First-principles data

[SCAN] cubic Pb₃Sr (space group Pm3̄m) (remark: doubtful: it includes the strain energy of another functional's geometry): mixing energy relative to Sr and Pb in the Fm3̄m structure = -502.2 meV/atom
[RPBE] tetragonal PbSr (space group P4/mmm) (remark: doubtful: it includes the strain energy of another functional's geometry): mixing energy relative to Sr and Pb in the Fm3̄m structure = -470.3 meV/atom
[PBE] tetragonal Pb₃Sr₅ (space group I4/mmm) (remark: doubtful: the cell and its end members may not have kept one structure): mixing energy relative to Sr and Pb in the Fm3̄m structure = -327.8 meV/atom